ZrGeTe4 in Cmc2_1, #36, zirconium-site vacancy
functional: r²SCAN+rVV10 with HSE06 band edges
(0/2-) defect level above the top of the valence band: 0.46 eV
(0/2-) defect level below the bottom of the conduction band: 0.29 eV